Computed values

vdW-DF2 predicts that Ta3Pb [I-42m] has a density of states within about 0.4 eV of the Fermi level of 0.668 states/eV per atom.
DFT-PBEsol gives RuNb3C2N2 [P3m1] (on the lattice of TaNb3C2N2) a density of states within about 0.2 eV of the Fermi level of 0.450 states/eV per atom.
hybrid DFT (HSE06) predicts that Cs4Au2AsP [Amm2] (-2.4% uniaxial strain along [100], other dimensions held) has a mean distance to the nearest neighbour of 3.052 Å, a shortest distance from As to its first shell of neighbours of 2.508 Å and a longest distance from As to its first shell of neighbours of 2.508 Å.
r2SCAN+SOC predicts that rhombohedral InGa<sub>6</sub>As<sub>7</sub> [R3, #146] has a computed band gap of 0.63 eV.
DFT (r2SCAN) predicts that tetragonal CaPt<sub>2</sub>GaPb [P4/nmm, #129] (-0.8% biaxial strain in the (001) plane) has a lattice constant a of 4.185 Å, a lattice constant c of 12.00 Å, a density of 11.18 g/cm³, a mean distance to the nearest neighbour of 2.752 Å, a shortest distance from Ga to its first shell of neighbours of 2.542 Å and a longest distance from Ga to its first shell of neighbours of 2.542 Å.
MACE-MPA-0 (machine-learned potential) predicts that monoclinic Ca<sub>2</sub>LaYMg<sub>4</sub>Si<sub>4</sub> [C2/m, #12] has a shear modulus (Hill average) of 36.71 GPa, a Young's modulus (Hill average) of 88.27 GPa, a Poisson's ratio (Hill average) of 0.202, a longitudinal speed of sound in a polycrystal of 5.586 km/s, a transverse speed of sound in a polycrystal of 3.412 km/s and an elastic Debye temperature of 396.1 K.
hybrid DFT (HSE06) gives tetragonal Hg<sub>2</sub>Cd<sub>2</sub>S<sub>3</sub>Se [P4/mmm, #123] (on the lattice of Pb2Cd2S3Se) a computed band gap of 0.00 eV.
rev-vdW-DF2 gives rhombohedral Au<sub>3</sub>CoSn<sub>3</sub> [R-3, #148] (remark: doubtful: it includes the strain energy of another functional's geometry) a formation energy of 0.01 eV/atom.
DFT (r2SCAN) predicts that tetragonal Au<sub>5</sub>NiP [P4/mmm, #123] has a density of 15.04 g/cm³, a mean distance to the nearest neighbour of 2.670 Å, a lattice constant a of 4.071 Å, a lattice constant c of 7.161 Å and a mean distance from the P site to its 8 nearest neighbours of 2.613 Å.
WC gives cubic MnCo<sub>2</sub> [Fd-3m, #227] (on the lattice of TiCo2) a magnetic moment of 2.21 μB/atom.
DFT-PBEsol gives tetragonal TiMoCu<sub>4</sub>Ag<sub>2</sub> [P-4m2, #115] a magnetic moment of 0.46 μB/atom.
GW (G0W0@r2SCAN) gives rhombohedral zinc metagermanate [R-3, #148] a computed band gap of 3.56 eV.
DFT (r2SCAN) gives TaMo3Rh2Co2 [Fmm2] a formation energy of -0.06 eV/atom.
DFT (r2SCAN) gives a 2D sheet of WReSeS<sub>3</sub> (+2% uniaxial strain along a shortest lattice vector) a transverse strain in the plane of -0.473 %.
optPBE-vdW predicts that orthorhombic Na<sub>2</sub>PtS<sub>2</sub> [Immm, #71] has a volume of 20.3 Å³/atom.
rev-vdW-DF2 gives rhombohedral lutetium sulfide [R-3m, #166] (+1% biaxial strain in the (0001) plane) a hole mass (harmonic mean over directions) of 0.756 m_e, an energy relative to the unstrained cell of 1.685 meV/atom and a mean in-plane stress, positive in tension of 1.200 GPa.